Within PBEsol+DMFT, Ba2MnGa2O6 (space group R-3m) (pressure: 5 GPa) is found to have a largest lasting moment of a d shell in the paramagnet of 3.112 μB and a largest instantaneous moment of a d shell of 3.305 μB.
Within PBEsol+DMFT, MoMnRuZn (space group F-43m) (on the lattice of MoMnFeZn) is found to have a largest lasting moment of a d shell in the paramagnet of 1.036 μB, a largest instantaneous moment of a d shell of 2.200 μB and a mass enhancement of the quasiparticles of 1.789.
ZnFe3S4 (space group P-43m) was studied in PBEsol+DMFT (remark: not the ground state), where its largest lasting moment of a d shell in the paramagnet equals 1.220 μB, its largest instantaneous moment of a d shell equals 2.128 μB and its mass enhancement of the quasiparticles equals 2.504.
Ba2MnSe4 (space group I4/mmm) was studied in PBEsol+DMFT (remark: not the ground state), where its largest lasting moment of a d shell in the paramagnet equals 3.742 μB and its largest instantaneous moment of a d shell equals 3.912 μB.
Nb2MoNi (space group P4/mmm) was studied in PBEsol+DMFT, where its largest lasting moment of a d shell in the paramagnet equals 0.143 μB, its largest instantaneous moment of a d shell equals 1.741 μB and its mass enhancement of the quasiparticles equals 1.230.
Fe2Rh5Cu (space group I4/mmm) was studied in PBEsol+DMFT, where its largest lasting moment of a d shell in the paramagnet equals 2.524 μB and its largest instantaneous moment of a d shell equals 2.795 μB.
Rh5Fe (space group P4/mmm) was studied in PBEsol+DMFT (remark: not the ground state), where its largest lasting moment of a d shell in the paramagnet equals 2.029 μB and its largest instantaneous moment of a d shell equals 2.546 μB.
Within PBEsol+DMFT, Fe3Pd4Si (space group I4/mmm) (remark: not the ground state) is found to have a largest lasting moment of a d shell in the paramagnet of 2.798 μB and a largest instantaneous moment of a d shell of 2.928 μB.